Relaxed structures from a DFT study of the reaction O-H* + SiH3(NiPr2) → O-SiH3* + HNiPr2 (first ligand exchange) on hydroxylated monoclinic HfO2(001), with 7.6 bridging OH per nm²

They can include metastable forms, forms that only their symmetry keeps from distorting, and reference structures, such as a clean host or a free molecule. Many lattices were held, and may come from another functional. Learned potentials proposed many of the starting structures, and made any amorphous part.

A slab (6 C, 33 H, 32 Hf, 1 N, 72 O and 1 Si atoms), relaxed in r2SCAN+rVV10 with the first 36 atoms held:
145
Lattice="10.179 0 0 0 10.3684 0 0 0 30" pbc="T T F"
H 3.292 1.962 6
H 8.381 1.962 6.001
H 3.289 7.146 6
H 8.379 7.145 6
O 3.831 1.323 6.473
O 8.92 1.323 6.473
O 3.829 6.508 6.472
O 8.919 6.507 6.472
H 0.565 0.193 6.641
H 5.654 0.192 6.641
H 0.564 5.377 6.64
H 5.653 5.374 6.643
O 4.339 3.886 6.775
O 9.429 3.885 6.775
O 4.34 9.069 6.774
O 9.429 9.069 6.774
O 1.188 0.791 7.1
O 6.277 0.791 7.099
O 1.187 5.975 7.099
O 6.276 5.973 7.1
Hf 2.993 4.966 7.691
Hf 8.083 4.966 7.691
Hf 2.994 10.15 7.691
Hf 8.083 10.15 7.691
Hf 5.069 2.405 7.925
Hf 10.159 2.406 7.925
Hf 5.069 7.59 7.924
Hf 10.158 7.59 7.924
O 1.733 3.438 8.218
O 6.823 3.437 8.218
O 1.733 8.621 8.218
O 6.823 8.621 8.218
O 3.591 1.225 9.029
O 8.681 1.225 9.029
O 3.591 6.409 9.028
O 8.681 6.409 9.028
O 4.038 3.889 9.305
O 9.121 3.89 9.309
O 4.034 9.071 9.303
O 9.124 9.071 9.299
O 5.9 1.647 9.829
O 0.809 1.655 9.834
O 0.804 6.838 9.84
O 5.904 6.828 9.831
Hf 2.465 2.775 10.194
Hf 7.549 2.777 10.197
Hf 2.465 7.954 10.192
Hf 7.557 7.954 10.194
Hf 4.691 0.217 10.646
Hf 9.789 0.214 10.644
Hf 4.706 5.398 10.656
Hf 9.784 5.4 10.658
O 1.306 4.279 10.921
O 6.383 9.442 10.929
O 1.308 9.458 10.918
O 6.394 4.266 10.952
O 3.125 1.327 11.591
O 8.214 1.327 11.588
O 3.131 6.51 11.597
O 8.208 6.512 11.621
O 8.71 9.014 11.842
O 3.625 3.837 11.857
O 8.708 3.841 11.869
O 3.619 9.018 11.858
O 0.341 0.876 12.528
O 5.448 0.902 12.513
O 0.341 6.06 12.544
O 5.452 6.084 12.538
Hf 2.054 4.941 12.802
Hf 7.157 4.953 12.838
Hf 2.048 10.127 12.798
Hf 7.15 10.146 12.777
Hf 4.287 2.398 13.257
Hf 9.376 2.403 13.261
Hf 4.261 7.571 13.257
Hf 9.364 7.58 13.271
O 0.895 3.454 13.557
O 5.972 3.489 13.605
O 0.867 8.658 13.575
O 5.929 8.706 13.613
O 2.712 1.27 14.15
O 7.792 1.288 14.151
O 2.691 6.457 14.162
O 7.776 6.474 14.247
O 3.179 3.942 14.408
O 8.298 3.958 14.446
O 3.162 9.123 14.416
O 8.249 9.153 14.363
O 4.99 1.75 15.238
O 10.076 1.769 15.238
O 4.977 6.94 15.245
O 10.064 6.982 15.257
Hf 1.683 2.738 15.492
Hf 6.775 2.737 15.509
Hf 1.669 7.954 15.525
Hf 6.72 8.002 15.465
Hf 8.828 0.208 15.747
Hf 3.738 0.209 15.768
Hf 3.716 5.394 15.777
Hf 8.896 5.411 15.846
O 0.553 4.428 16.156
O 0.519 9.637 16.229
O 5.519 4.354 16.295
O 5.558 9.6 16.312
H 6.139 5.028 16.645
O 7.415 1.215 16.685
O 2.381 1.276 16.699
H 1.108 4.996 16.729
O 2.387 6.494 16.714
H 1.129 10.284 16.653
H 6.21 10.264 16.66
O 7.267 6.418 16.793
O 8.058 8.938 16.806
O 8.033 3.777 16.888
O 2.888 3.832 16.965
O 2.926 9.027 16.979
H 3.429 3.196 17.441
H 3.475 8.36 17.405
H 7.976 3.675 17.844
H 9.211 5.91 17.765
H 8.201 8.641 17.766
H 0.117 7.615 18.139
Si 7.683 6.415 18.461
H 9.864 10.071 18.843
H 6.285 6.823 18.873
H 1.331 9.438 18.964
H 7.731 5.086 19.162
N 8.518 7.802 19.172
C 10.004 7.912 19.152
H 7.2 10.211 19.196
H 5.967 8.954 19.382
C 0.318 9.344 19.362
H 0.197 5.925 19.935
C 6.79 9.467 19.886
H 1.59 7.014 20.018
C 0.503 6.957 20.125
C 7.863 8.478 20.337
H 0.352 9.624 20.419
H 8.652 9.063 20.815
H 6.38 9.995 20.753
H 6.464 6.959 21.045
H 0.251 7.21 21.16
C 7.333 7.517 21.402
H 8.101 6.802 21.704
H 7.027 8.081 22.288

A slab (6 C, 33 H, 32 Hf, 1 N, 72 O and 1 Si atoms), relaxed in r2SCAN+rVV10 with the first 36 atoms held:
145
Lattice="10.179 0 0 0 10.3684 0 0 0 30" pbc="T T F"
H 3.292 1.962 6
H 8.381 1.962 6.001
H 3.289 7.146 6
H 8.379 7.145 6
O 3.831 1.323 6.473
O 8.92 1.323 6.473
O 3.829 6.508 6.472
O 8.919 6.507 6.472
H 0.565 0.193 6.641
H 5.654 0.192 6.641
H 0.564 5.377 6.64
H 5.653 5.374 6.643
O 4.339 3.886 6.775
O 9.429 3.885 6.775
O 4.34 9.069 6.774
O 9.429 9.069 6.774
O 1.188 0.791 7.1
O 6.277 0.791 7.099
O 1.187 5.975 7.099
O 6.276 5.973 7.1
Hf 2.993 4.966 7.691
Hf 8.083 4.966 7.691
Hf 2.994 10.15 7.691
Hf 8.083 10.15 7.691
Hf 5.069 2.405 7.925
Hf 10.159 2.406 7.925
Hf 5.069 7.59 7.924
Hf 10.158 7.59 7.924
O 1.733 3.438 8.218
O 6.823 3.437 8.218
O 1.733 8.621 8.218
O 6.823 8.621 8.218
O 3.591 1.225 9.029
O 8.681 1.225 9.029
O 3.591 6.409 9.028
O 8.681 6.409 9.028
O 4.035 3.888 9.31
O 9.119 3.886 9.312
O 4.032 9.071 9.303
O 9.125 9.071 9.298
O 0.816 1.643 9.822
O 5.899 1.65 9.83
O 0.813 6.823 9.826
O 5.905 6.827 9.834
Hf 2.464 2.77 10.195
Hf 7.549 2.775 10.202
Hf 2.463 7.954 10.191
Hf 7.556 7.959 10.195
Hf 4.69 0.219 10.648
Hf 9.787 0.218 10.646
Hf 4.707 5.397 10.658
Hf 9.784 5.399 10.653
O 1.293 4.253 10.941
O 1.293 9.443 10.934
O 6.385 9.453 10.922
O 6.392 4.257 10.963
O 3.124 1.33 11.592
O 8.211 1.329 11.598
O 3.133 6.507 11.594
O 8.212 6.509 11.614
O 8.709 9.021 11.837
O 3.623 3.838 11.871
O 8.71 3.837 11.889
O 3.609 9.023 11.853
O 0.354 0.911 12.516
O 5.444 0.91 12.519
O 0.369 6.091 12.503
O 5.454 6.079 12.538
Hf 2.044 4.934 12.809
Hf 7.158 4.946 12.846
Hf 2.048 10.14 12.799
Hf 7.15 10.155 12.779
Hf 4.257 7.568 13.244
Hf 4.295 2.407 13.273
Hf 9.361 2.39 13.292
Hf 9.375 7.574 13.254
O 0.857 3.488 13.623
O 5.973 3.496 13.638
O 0.839 8.716 13.618
O 5.919 8.707 13.578
O 2.719 1.281 14.159
O 7.785 1.279 14.181
O 2.686 6.457 14.155
O 7.787 6.477 14.225
O 8.241 9.148 14.35
O 3.164 3.938 14.423
O 3.157 9.127 14.41
O 8.289 3.965 14.481
O 4.957 6.949 15.223
O 10.115 6.909 15.164
O 10.086 1.692 15.258
O 5.007 1.762 15.269
Hf 6.712 8.002 15.435
Hf 1.653 2.741 15.519
Hf 6.801 2.743 15.548
Hf 1.679 7.94 15.521
Hf 8.836 0.109 15.798
Hf 3.751 0.214 15.76
Hf 3.731 5.388 15.771
Hf 8.84 5.474 15.879
O 0.455 4.369 16.299
O 5.541 4.369 16.31
O 5.597 9.622 16.288
O 0.515 9.587 16.38
O 7.502 1.222 16.731
O 2.371 1.255 16.701
O 2.39 6.475 16.706
H 1.16 10.275 16.679
H 6.232 10.263 16.691
H 1.057 4.95 16.806
H 6.135 4.991 16.784
O 7.23 6.47 16.764
O 8.139 8.744 16.829
O 2.883 3.829 16.975
O 7.979 3.862 17.015
O 2.977 9.011 16.957
H 3.441 3.186 17.423
H 3.559 8.359 17.359
H 8.517 3.261 17.537
H 9.39 6.645 17.497
Si 8.024 7.395 18.094
H 0.791 7.392 18.501
H 9.568 9.193 18.535
H 6.783 8.083 18.619
H 7.998 6.275 19.11
H 1.589 9.684 19.145
N 9.345 8.463 19.213
H 7.281 10.24 19.244
H 8.805 0.751 19.44
C 0.509 7.817 19.469
H 2.548 8.371 19.81
C 1.565 8.847 19.849
C 8.092 0.087 19.942
H 9.832 5.974 20.229
C 8.767 9.176 20.412
H 1.401 6.156 20.461
C 0.445 6.684 20.475
H 6.896 8.114 20.702
H 7.681 0.629 20.798
H 1.43 9.231 20.864
H 9.616 9.452 21.046
C 7.822 8.315 21.241
H 0.29 7.055 21.493
H 8.265 7.361 21.522
H 7.579 8.861 22.157

A slab (6 C, 33 H, 32 Hf, 1 N, 72 O and 1 Si atoms), relaxed in r2SCAN+rVV10 with the first 36 atoms held:
145
Lattice="10.179 0 0 0 10.3684 0 0 0 30" pbc="T T F"
H 3.292 1.962 6
H 8.381 1.962 6.001
H 3.289 7.146 6
H 8.379 7.145 6
O 3.831 1.323 6.473
O 8.92 1.323 6.473
O 3.829 6.508 6.472
O 8.919 6.507 6.472
H 0.565 0.193 6.641
H 5.654 0.192 6.641
H 0.564 5.377 6.64
H 5.653 5.374 6.643
O 4.339 3.886 6.775
O 9.429 3.885 6.775
O 4.34 9.069 6.774
O 9.429 9.069 6.774
O 1.188 0.791 7.1
O 6.277 0.791 7.099
O 1.187 5.975 7.099
O 6.276 5.973 7.1
Hf 2.993 4.966 7.691
Hf 8.083 4.966 7.691
Hf 2.994 10.15 7.691
Hf 8.083 10.15 7.691
Hf 5.069 2.405 7.925
Hf 10.159 2.406 7.925
Hf 5.069 7.59 7.924
Hf 10.158 7.59 7.924
O 1.733 3.438 8.218
O 6.823 3.437 8.218
O 1.733 8.621 8.218
O 6.823 8.621 8.218
O 3.591 1.225 9.029
O 8.681 1.225 9.029
O 3.591 6.409 9.028
O 8.681 6.409 9.028
O 4.036 3.887 9.309
O 9.119 3.886 9.313
O 4.034 9.072 9.303
O 9.125 9.071 9.299
O 0.814 1.648 9.824
O 5.9 1.65 9.83
O 0.811 6.827 9.829
O 5.904 6.827 9.833
Hf 2.465 2.771 10.195
Hf 7.549 2.775 10.202
Hf 2.464 7.954 10.19
Hf 7.555 7.959 10.194
Hf 4.692 0.219 10.648
Hf 9.788 0.218 10.646
Hf 4.707 5.396 10.657
Hf 9.784 5.399 10.652
O 1.296 4.256 10.936
O 1.299 9.452 10.923
O 6.386 9.454 10.924
O 6.392 4.255 10.963
O 3.127 1.331 11.592
O 8.211 1.329 11.6
O 3.134 6.507 11.593
O 8.213 6.511 11.611
O 8.708 9.025 11.838
O 3.625 3.838 11.87
O 8.709 3.837 11.891
O 3.613 9.021 11.851
O 0.351 0.902 12.517
O 5.445 0.909 12.522
O 0.364 6.082 12.505
O 5.457 6.077 12.534
Hf 2.042 4.929 12.807
Hf 7.16 4.944 12.847
Hf 2.052 10.141 12.795
Hf 7.15 10.156 12.783
Hf 4.258 7.564 13.239
Hf 9.378 7.579 13.244
Hf 4.294 2.408 13.275
Hf 9.359 2.385 13.292
O 0.862 3.47 13.609
O 5.974 3.5 13.645
O 0.856 8.703 13.59
O 5.927 8.698 13.573
O 2.716 1.278 14.158
O 7.782 1.28 14.187
O 2.69 6.451 14.151
O 7.79 6.476 14.219
O 3.16 3.934 14.421
O 3.166 9.124 14.41
O 8.246 9.153 14.364
O 8.297 3.957 14.49
O 10.116 6.931 15.143
O 4.962 6.936 15.222
O 10.076 1.687 15.264
O 4.997 1.771 15.269
Hf 6.705 8.003 15.433
Hf 1.644 2.74 15.52
Hf 1.688 7.935 15.505
Hf 6.798 2.742 15.553
Hf 8.82 0.119 15.817
Hf 3.744 0.218 15.759
Hf 3.726 5.378 15.772
Hf 8.864 5.483 15.854
O 0.5 4.418 16.234
O 5.53 4.371 16.338
O 0.514 9.56 16.341
O 5.582 9.614 16.278
O 7.42 1.185 16.72
O 2.362 1.253 16.701
H 1.094 5.012 16.74
H 6.145 5.05 16.7
O 2.39 6.476 16.703
H 1.145 10.251 16.663
H 6.222 10.277 16.653
O 7.24 6.47 16.758
O 8.114 8.751 16.853
O 2.884 3.82 16.974
O 8.034 3.847 16.959
O 2.966 9.015 16.97
H 3.58 8.365 17.328
H 3.444 3.177 17.418
H 9.424 6.67 17.446
H 7.873 3.844 17.907
Si 8.031 7.409 18.076
H 9.384 0.848 18.296
H 10.052 8.663 18.311
H 6.79 8.01 18.681
H 0.795 0.284 18.896
H 8.092 6.236 19.049
H 2.014 8.185 19.134
N 9.477 8.412 19.121
C 9.943 0.513 19.179
H 7.255 10.236 19.182
H 0.163 6.545 19.299
H 9.962 1.374 19.853
C 0.132 7.445 19.921
C 9.243 9.717 19.868
C 1.555 7.952 20.099
C 7.78 10.034 20.118
H 2.159 7.179 20.582
H 7.268 9.219 20.63
H 7.725 0.561 20.745
H 1.598 8.846 20.73
H 9.727 9.584 20.839
H 8.599 6.83 21.097
C 9.648 7.092 21.243
H 10.156 6.227 21.673
H 9.718 7.903 21.974

A slab (6 C, 33 H, 32 Hf, 1 N, 72 O and 1 Si atoms), relaxed in r2SCAN+rVV10 with the first 36 atoms held:
145
Lattice="10.179 0 0 0 10.3684 0 0 0 30" pbc="T T F"
H 3.292 1.962 6
H 8.381 1.962 6.001
H 3.289 7.146 6
H 8.379 7.145 6
O 3.831 1.323 6.473
O 8.92 1.323 6.473
O 3.829 6.508 6.472
O 8.919 6.507 6.472
H 0.565 0.193 6.641
H 5.654 0.192 6.641
H 0.564 5.377 6.64
H 5.653 5.374 6.643
O 4.339 3.886 6.775
O 9.429 3.885 6.775
O 4.34 9.069 6.774
O 9.429 9.069 6.774
O 1.188 0.791 7.1
O 6.277 0.791 7.099
O 1.187 5.975 7.099
O 6.276 5.973 7.1
Hf 2.993 4.966 7.691
Hf 8.083 4.966 7.691
Hf 2.994 10.15 7.691
Hf 8.083 10.15 7.691
Hf 5.069 2.405 7.925
Hf 10.159 2.406 7.925
Hf 5.069 7.59 7.924
Hf 10.158 7.59 7.924
O 1.733 3.438 8.218
O 6.823 3.437 8.218
O 1.733 8.621 8.218
O 6.823 8.621 8.218
O 3.591 1.225 9.029
O 8.681 1.225 9.029
O 3.591 6.409 9.028
O 8.681 6.409 9.028
O 4.04 3.887 9.298
O 9.12 3.89 9.307
O 4.04 9.072 9.297
O 9.121 9.071 9.309
O 0.802 1.663 9.842
O 5.9 1.654 9.831
O 0.799 6.845 9.848
O 5.902 6.834 9.833
Hf 2.467 2.773 10.19
Hf 7.552 2.778 10.197
Hf 2.466 7.955 10.184
Hf 7.551 7.961 10.203
Hf 4.706 0.212 10.646
Hf 9.788 0.215 10.65
Hf 4.708 5.392 10.65
Hf 9.778 5.399 10.656
O 1.308 4.287 10.905
O 6.398 4.265 10.949
O 1.314 9.472 10.895
O 6.406 9.465 10.928
O 3.133 1.324 11.588
O 8.209 1.33 11.606
O 3.126 6.503 11.591
O 8.207 6.517 11.622
O 3.621 3.833 11.84
O 3.621 9.012 11.835
O 8.708 3.83 11.866
O 8.711 9.025 11.877
O 0.326 0.846 12.542
O 5.455 0.895 12.524
O 5.454 6.075 12.524
O 0.319 6.032 12.557
Hf 2.034 4.917 12.793
Hf 7.168 4.951 12.836
Hf 2.045 10.12 12.78
Hf 7.178 10.171 12.814
Hf 4.282 2.395 13.242
Hf 4.249 7.554 13.218
Hf 9.348 2.383 13.279
Hf 9.375 7.585 13.278
O 0.907 3.38 13.512
O 0.909 8.613 13.522
O 5.948 8.687 13.547
O 5.954 3.505 13.604
O 2.706 1.252 14.14
O 2.694 6.436 14.14
O 7.785 1.29 14.204
O 7.762 6.485 14.248
O 3.174 3.924 14.377
O 8.295 3.944 14.433
O 3.182 9.11 14.391
O 8.266 9.19 14.47
O 4.956 1.775 15.231
O 4.99 6.927 15.192
O 10.063 7.015 15.225
O 10.052 1.744 15.292
Hf 1.683 2.704 15.449
Hf 6.696 8.017 15.369
Hf 6.758 2.75 15.491
Hf 1.694 7.919 15.495
Hf 3.743 0.196 15.742
Hf 3.72 5.373 15.745
O 0.608 4.459 15.945
Hf 8.925 5.44 15.856
Hf 8.836 0.224 15.973
O 0.546 9.574 16.163
O 5.579 9.613 16.238
O 5.511 4.374 16.327
H 1.173 10.234 16.54
H 6.209 10.324 16.574
O 2.358 1.234 16.692
O 7.277 1.212 16.703
H 1.043 4.965 16.661
H 6.133 5.002 16.741
O 2.452 6.495 16.701
O 2.873 3.797 16.925
O 7.992 3.822 16.877
O 7.285 6.534 16.859
O 8.017 8.875 17.016
O 2.956 9.016 16.954
H 3.442 3.166 17.374
H 3.486 8.331 17.374
H 9.573 5.841 17.57
H 7.945 3.712 17.829
H 10.089 3.267 17.854
Si 7.674 7.643 18.039
H 0.658 0.905 18.055
N 9.935 0.673 18.48
H 0.015 8.972 18.504
H 7.645 2.01 18.678
H 6.401 7.938 18.76
H 1.311 2.869 18.859
C 0.231 3.04 18.872
H 8.7 7.238 18.996
H 2.191 9.965 19.088
C 0.038 9.777 19.243
C 9.676 1.827 19.405
H 0.035 3.929 19.476
C 8.188 2.088 19.622
H 8.149 9.539 19.904
C 1.435 9.797 19.859
H 8.047 3.079 20.067
H 7.735 1.365 20.301
H 1.647 8.835 20.333
C 9.166 9.502 20.306
H 10.123 1.589 20.379
H 1.528 0.205 20.626
H 9.332 8.511 20.73
H 9.225 10.222 21.127

A slab (6 C, 33 H, 32 Hf, 1 N, 72 O and 1 Si atoms), relaxed in r2SCAN+rVV10 with the first 36 atoms held:
145
Lattice="10.179 0 0 0 10.3684 0 0 0 30" pbc="T T F"
H 3.292 1.962 6
H 8.381 1.962 6.001
H 3.289 7.146 6
H 8.379 7.145 6
O 3.831 1.323 6.473
O 8.92 1.323 6.473
O 3.829 6.508 6.472
O 8.919 6.507 6.472
H 0.565 0.193 6.641
H 5.654 0.192 6.641
H 0.564 5.377 6.64
H 5.653 5.374 6.643
O 4.339 3.886 6.775
O 9.429 3.885 6.775
O 4.34 9.069 6.774
O 9.429 9.069 6.774
O 1.188 0.791 7.1
O 6.277 0.791 7.099
O 1.187 5.975 7.099
O 6.276 5.973 7.1
Hf 2.993 4.966 7.691
Hf 8.083 4.966 7.691
Hf 2.994 10.15 7.691
Hf 8.083 10.15 7.691
Hf 5.069 2.405 7.925
Hf 10.159 2.406 7.925
Hf 5.069 7.59 7.924
Hf 10.158 7.59 7.924
O 1.733 3.438 8.218
O 6.823 3.437 8.218
O 1.733 8.621 8.218
O 6.823 8.621 8.218
O 3.591 1.225 9.029
O 8.681 1.225 9.029
O 3.591 6.409 9.028
O 8.681 6.409 9.028
O 4.037 3.888 9.303
O 9.121 3.889 9.308
O 4.037 9.072 9.302
O 9.123 9.072 9.305
O 5.9 1.65 9.831
O 0.805 1.658 9.84
O 0.803 6.841 9.844
O 5.901 6.832 9.832
Hf 2.466 2.773 10.194
Hf 7.552 2.775 10.197
Hf 2.465 7.955 10.19
Hf 7.553 7.958 10.197
Hf 4.699 0.215 10.649
Hf 9.79 0.214 10.649
Hf 4.702 5.397 10.651
Hf 9.782 5.398 10.655
O 1.308 4.28 10.916
O 6.392 4.264 10.943
O 1.311 9.464 10.912
O 6.395 9.455 10.931
O 3.128 1.324 11.594
O 8.214 1.327 11.601
O 3.127 6.507 11.594
O 8.211 6.513 11.606
O 3.623 3.834 11.851
O 8.708 3.831 11.868
O 3.622 9.015 11.852
O 8.709 9.019 11.86
O 0.336 0.859 12.54
O 5.453 0.903 12.521
O 5.449 6.079 12.529
O 0.33 6.045 12.551
Hf 2.048 4.935 12.797
Hf 7.154 4.948 12.824
Hf 2.047 10.119 12.798
Hf 7.165 10.159 12.801
Hf 4.267 7.57 13.245
Hf 4.28 2.395 13.252
Hf 9.366 2.383 13.276
Hf 9.364 7.58 13.265
O 0.894 3.431 13.546
O 0.893 8.622 13.548
O 5.954 3.5 13.612
O 5.942 8.702 13.582
O 2.703 1.264 14.154
O 7.792 1.283 14.191
O 2.703 6.451 14.153
O 7.778 6.463 14.202
O 3.176 3.939 14.4
O 8.283 3.94 14.432
O 3.176 9.118 14.409
O 8.266 9.176 14.421
O 4.974 1.76 15.236
O 4.997 6.941 15.241
O 10.05 6.992 15.248
O 10.059 1.773 15.275
Hf 6.717 8.039 15.448
Hf 1.677 2.738 15.478
Hf 6.762 2.731 15.506
Hf 1.677 7.937 15.509
Hf 3.736 0.206 15.764
Hf 3.73 5.392 15.762
Hf 8.874 5.4 15.8
Hf 8.835 0.204 15.885
O 0.558 4.452 16.097
O 0.553 9.632 16.144
O 5.528 4.37 16.327
O 5.571 9.62 16.304
H 1.131 10.243 16.648
O 7.345 1.221 16.708
O 2.398 1.291 16.709
H 1.109 5.037 16.661
O 2.404 6.481 16.701
H 6.208 10.303 16.66
H 6.15 4.954 16.794
O 7.445 6.591 16.751
O 7.992 3.833 16.904
O 8.071 8.881 16.935
O 2.884 3.833 16.954
O 2.922 9.023 16.964
H 3.443 3.181 17.387
H 3.436 8.367 17.443
H 9.4 6.055 17.654
H 8.03 3.617 17.84
Si 8.583 7.492 17.803
H 9.938 8.038 18.107
H 0.896 1.351 18.239
H 10.045 3.485 18.19
H 1.033 9.425 18.708
N 0.153 0.926 18.794
H 7.837 1.94 18.853
H 7.893 7.314 19.103
C 0.118 3.335 19.243
H 1.206 3.428 19.326
H 2.813 0.62 19.359
C 0.816 10.16 19.488
C 9.823 1.972 19.718
C 8.306 1.898 19.841
H 9.842 4.146 19.819
C 2.149 0.195 20.117
H 9.106 9.264 20.062
H 7.991 0.95 20.282
H 7.928 2.707 20.474
C 10.076 9.5 20.503
H 2.646 9.689 20.551
H 0.07 1.81 20.718
H 0.344 8.565 20.85
H 2.019 0.93 20.918
H 9.913 10.135 21.379

A slab (6 C, 33 H, 32 Hf, 1 N, 72 O and 1 Si atoms), relaxed in r2SCAN+rVV10 with the first 36 atoms held:
145
Lattice="10.179 0 0 0 10.3684 0 0 0 30" pbc="T T F"
H 3.292 1.962 6
H 8.381 1.962 6.001
H 3.289 7.146 6
H 8.379 7.145 6
O 3.831 1.323 6.473
O 8.92 1.323 6.473
O 3.829 6.508 6.472
O 8.919 6.507 6.472
H 0.565 0.193 6.641
H 5.654 0.192 6.641
H 0.564 5.377 6.64
H 5.653 5.374 6.643
O 4.339 3.886 6.775
O 9.429 3.885 6.775
O 4.34 9.069 6.774
O 9.429 9.069 6.774
O 1.188 0.791 7.1
O 6.277 0.791 7.099
O 1.187 5.975 7.099
O 6.276 5.973 7.1
Hf 2.993 4.966 7.691
Hf 8.083 4.966 7.691
Hf 2.994 10.15 7.691
Hf 8.083 10.15 7.691
Hf 5.069 2.405 7.925
Hf 10.159 2.406 7.925
Hf 5.069 7.59 7.924
Hf 10.158 7.59 7.924
O 1.733 3.438 8.218
O 6.823 3.437 8.218
O 1.733 8.621 8.218
O 6.823 8.621 8.218
O 3.591 1.225 9.029
O 8.681 1.225 9.029
O 3.591 6.409 9.028
O 8.681 6.409 9.028
O 4.034 3.888 9.309
O 9.121 3.887 9.311
O 4.032 9.071 9.304
O 9.124 9.07 9.303
O 0.818 1.639 9.823
O 5.9 1.65 9.826
O 0.814 6.824 9.824
O 5.903 6.83 9.832
Hf 2.464 2.772 10.197
Hf 7.55 2.776 10.199
Hf 2.462 7.954 10.191
Hf 7.555 7.957 10.197
Hf 4.694 0.22 10.647
Hf 9.788 0.217 10.647
Hf 4.704 5.399 10.655
Hf 9.785 5.401 10.654
O 1.295 4.258 10.938
O 6.393 4.264 10.95
O 1.288 9.432 10.946
O 6.39 9.454 10.923
O 3.126 1.328 11.597
O 8.217 1.328 11.593
O 3.131 6.513 11.592
O 8.215 6.51 11.609
O 3.623 3.841 11.868
O 8.711 3.84 11.881
O 3.61 9.025 11.858
O 8.707 9.019 11.858
O 0.361 0.91 12.51
O 5.456 0.914 12.506
O 0.369 6.097 12.514
O 5.449 6.084 12.533
Hf 2.051 4.938 12.81
Hf 7.152 4.95 12.832
Hf 2.045 10.132 12.809
Hf 7.155 10.155 12.785
Hf 4.252 7.574 13.247
Hf 4.291 2.398 13.265
Hf 9.378 2.395 13.278
Hf 9.368 7.568 13.273
O 0.867 3.495 13.612
O 5.969 3.498 13.617
O 5.921 8.714 13.578
O 0.817 8.731 13.65
O 2.707 1.273 14.165
O 7.809 1.279 14.169
O 2.692 6.451 14.153
O 7.776 6.466 14.207
O 3.177 3.93 14.432
O 3.151 9.116 14.417
O 8.242 9.147 14.398
O 8.289 3.948 14.464
O 5.03 1.733 15.217
O 10.109 1.707 15.246
O 10.08 6.916 15.213
O 4.978 6.957 15.234
Hf 6.703 8.022 15.438
Hf 6.789 2.734 15.516
Hf 1.682 2.754 15.525
Hf 1.654 7.982 15.55
Hf 3.741 0.226 15.766
Hf 8.859 0.157 15.804
Hf 3.719 5.417 15.771
Hf 8.845 5.416 15.85
O 0.47 4.366 16.263
O 5.534 4.363 16.288
O 5.573 9.618 16.306
O 0.464 9.523 16.377
O 7.49 1.243 16.71
O 2.528 1.393 16.74
O 2.41 6.53 16.706
H 6.215 10.254 16.705
H 1.032 4.91 16.847
O 7.4 6.581 16.758
H 6.111 4.857 16.896
O 8.026 8.875 16.926
O 2.872 3.914 17.007
O 7.931 3.865 17.007
O 2.953 9.06 16.984
H 0.661 9.741 17.349
H 3.429 3.229 17.392
H 3.529 8.389 17.363
H 8.408 3.285 17.61
H 9.414 6.238 17.678
H 10.048 2.193 17.922
Si 8.463 7.541 17.895
H 1.728 0.572 18.447
H 9.679 8.198 18.471
H 8.442 0.485 18.931
C 0.228 2.359 18.947
H 1.232 2.784 18.875
N 1.025 0.054 18.98
H 7.622 7.292 19.097
H 2.05 8.636 19.149
H 9.756 3.1 19.423
H 3.684 0.083 19.522
C 0.206 1.046 19.713
C 1.779 9.455 19.823
C 8.945 0.578 19.899
H 8.883 9.981 20.4
C 3.067 10.085 20.35
H 8.389 1.309 20.496
H 0.081 8.335 20.587
H 0.647 1.234 20.705
H 3.658 9.36 20.918
H 2.852 0.562 21.013
C 0.969 8.848 20.959
H 1.591 8.112 21.475
H 0.665 9.594 21.699
